{"formula": "symmetric Σ9 (221)[1-10] tilt boundary with Ti-for-Al substitution in RuAl (CsCl prototype)", "case": "1.25 solute atoms per nm²", "xc": "RPBE", "remark": "not checked against measurements; the solute's site lies off the boundary plane", "segregation energy from the same sort of site in bulk RuAl (negative if bound) at the most stable site [eV]": 0.05}